DFT results

Formula & Symmetry & System & Functional & Remark & Result \\
\hline
In-Ga-Zn oxide (amorphous, 2:1:2 metal atomic ratio) & - & O atom (bonded to 1 In, 1 Ga and 2 Zn; 3.68 Å from the defect) at an O vacancy holding one H (charge +1; as H on metal; the missing O was bonded to 2 Ga and 1 Zn; nearest metals Ga at 1.8 Å, Zn at 2.1 Å, Ga at 2.3 Å, Zn at 2.9 Å and In at 3.2 Å) & r2SCAN meta-GGA & such values missed their lab check; a learned potential made the glass & quadrupole coupling C_Q of ¹⁷O 3.36 MHz; field-gradient asymmetry η 0.52 \\
TiO$_{2}$:Al (rutile, 2 Al_Ti + 1 V_O in 8 f.u.) & - & lowest-energy config. found, fully strained (101) epi film on RuO$_{2}$, SG P1, ideal rutile a, b, c axes & DFT-LDA & the same calculation in r2SCAN+rVV10 missed its lab check; r2SCAN+rVV10 missed a lab check of how strain shifts anatase's soft mode; undoped rutile TiO2 comes out much too soft & soft-mode frequency along a 121 cm-1; soft-mode frequency along b 272 cm-1; soft-mode frequency along c 153 cm-1; soft-mode share of the ionic permittivity along a 0.10; soft-mode share of the ionic permittivity along b 0.10; soft-mode share of the ionic permittivity along c 0.54 \\
the reaction 16/3 Al3Sc(s) + [Sc(N(CH3)2)3]2(g) → 4 Al4C3(s) + 4/3 ScH2(s) + 6 ScN(s) + 50/3 H2(g) & - & - & optB88-vdW//rev-vdW-DF2 & this method missed its lab check, putting depositions too far uphill & electronic reaction energy -15.90 eV; reaction free energy with each gas at 1 bar (200 °C) -27.44 eV; reaction free energy with each gas at 1 bar (300 °C) -28.99 eV; reaction free energy with each gas at 1 bar (400 °C) -30.60 eV \\
the reaction CNH* → NH* + C* on Ni(111) & - & - & RPBE//rev-vdW-DF2 & - & activation barrier from the adsorbed reactant 1.88 eV \\
amorphous In-Ga-Zn oxide (In:Ga:Zn = 1:3:6) & - & In atom (bonded to 4 O and 1 H; to 5 O without the defect; 1.83 Å from the defect) at an O vacancy holding two H (charge 0; as two H on metals; the missing O was bonded to 1 In, 1 Ga and 1 Zn; nearest metals Ga at 2.2 Å, Zn at 2.2 Å, In at 2.3 Å, Zn at 3.3 Å and Zn at 3.5 Å) & r2SCAN meta-GGA & not checked against measurements; a learned potential made the glass; with the core hole its sign may differ & initial-state In 1s binding-energy shift (relative to its element's mean in the defect-free film) -0.01 eV; initial-state In 1s binding-energy shift (relative to the same atom without the defect) 0.08 eV \\
clean Ge(100)-p(2×2) surface with asymmetric dimers & - & C atom (bonded to 2 O and C) of intact adsorbed acetic acid, coverage 0.78 × 10¹⁴ cm⁻² & HSE06 ΔSCF on r2SCAN+rVV10 geometries & less sure, as electrons probably drifted into a level that the hole pulls down & core-level C 1s binding energy (from the vacuum level of the adsorbate-free surface, calibrated to one measured line) 293.72 eV \\
otherwise H-covered Si(001)-2×1 & - & reaction GeCl2(g) → GeCl2* (addition to dangling bonds; the Ge atom bridges the two sites) at the two atoms of one dimer (bare Ge and bare Ge), 2.36 nm² cell & rev-vdW-DF2//r2SCAN+rVV10 & not checked against measurements; one of the step's bonds has already formed & adsorption energy before reaction (negative if bound) -1.05 eV \\
Nb$_{2}$N (diniobium nitride) & P$\bar{3}$1m, trigonal & $\mathrm{H_{i}}$ migration, along [001], the slowest diffusion direction, tunneling neglected & r2SCAN + harmonic transition-state theory & not checked against measurements; reaching this path from the most stable site may cost more & log10 of the diffusivity in m²/s (100 °C) -19.6; log10 of the diffusivity in m²/s (400 °C) -13.5; log10 of the diffusivity in m²/s (800 °C) -10.7; activation energy of diffusion (Arrhenius slope at 400 °C) 1.01 eV; log10 of the diffusion prefactor D0 in m²/s (400 °C) -5.9 \\
a single Co adatom on Cu(111) with Si in a quarter of its top layer & - & - & r2SCAN+rVV10 & not checked against measurements; the added element's arrangement is assumed & hopping diffusion barrier in the easiest direction 0.290 eV \\
hcp Ru bicrystal boundary of symmetric tilt type, GB plane (20$\bar{2}$1), tilt axis [1$\bar{2}$10] & - & - & r2SCAN meta-GGA & this method missed its lab check & grain boundary energy 1.03 J/m²; excess volume per area 0.12 Å \\
wurtzite GaN & P63mc & interstitial Mo, in its lowest form at each charge & DD-r2SCAN & not checked against measurements & lowest principal value of the elastic dipole (positive if it expands the crystal) (charge +2, Fermi level at the valence band top) 16.4 eV; middle principal value of the elastic dipole (positive if it expands the crystal) (charge +2, Fermi level at the valence band top) 23.1 eV; highest principal value of the elastic dipole (positive if it expands the crystal) (charge +2, Fermi level at the valence band top) 29.8 eV \\
amorphous SiO$_{2}$ with a methylated surface, used as a model of SiOCH, having 2.8 Si-CH$_{3}$ and 1.4 OH per square nanometer & - & MoO2Cl2 adsorbed on a full inhibitor layer of acetylacetone (enol) (bound by Hacac + OH* → C5H7O2* + H2O; 0.7 per nm²), in-plane cell area 1.45 nm² & optB88-vdW//r2SCAN+rVV10 & not checked against measurements; one patch of a glass that a learned potential made; the slab may have a lower form & molecular adsorption energy (negative if bound) -0.61 eV \\